Calculated properties

* RhCl(CO)(ads) → RhCl(ads) + CO(ads) on O-covered Rh(211), initial O coverage 15.0 atoms nm⁻², surface cell area 1.07 nm²: rev-vdW-DF2 (remark: the search may have missed a lower arrangement of the layer) Rh-C distance in the transition state (breaking bond) 3.44 Å, magnitude of the transition state's imaginary frequency (rigid slab) 97 cm-1, net Bader charge on the adsorbate in the transition state 0.87 e, zero-point correction to the forward barrier -0.07 eV